Calculated properties

β-AlInₓGa₁₋ₓO₃ (x = 0.5)/β-(AlₓGa₁₋ₓ)₂O₃ (x = 0.25) (substrate: β-AlIn₀.₂₅Ga₀.₇₅O₃(−201)) / a dielectric-dependent hybrid + SOC (remark: this method failed a lab check: barrier for holes) / VBM of β-AlIn₀.₅Ga₀.₅O₃ relative to β-Al₀.₅Ga₁.₅O₃: 0.254 eV
amorphous Si2Tb2O7 on GaN / r²SCAN with hybrid band edges (remark: a learned potential made the glass; 4f levels left out) / hole tunneling barrier: 1.109 eV
a-Ta₀.₉Si₀.₁O₂.₄₅ on a SiGe substrate / dielectric-dependent PBE0 (remark: a learned potential made the glass; this method failed its lab check) / calculated E_g of the dielectric: 5.788 eV
amorphous Hf0.9Mg0.1O1.63N0.18 on 4H-SiC / r²SCAN with hybrid band edges (remark: a learned potential made the glass) / hole tunneling barrier: 1.627 eV
tetragonal TiGa₃(112) on a ferroelectric orthorhombic ZrO₂(100) substrate / r²SCAN+rVV10 (remark: this method failed a lab check: work of separation) / interfacial work of separation: 1.56 J/m^2
Ti2Ga3 on Ge(111) / r²SCAN / specific interfacial energy: 0.76 J/m^2
Y₃Ir/a-HfO₂ / r²SCAN (remark: a learned potential made the glass) / workfunction of the detached gate metal: 2.928 eV
crystalline NbZn on amorphous ZrO2 with 7 O/nm² between them / r²SCAN (remark: a learned potential made the glass; this method failed its lab check) / effective work function (EWF): 4.005 eV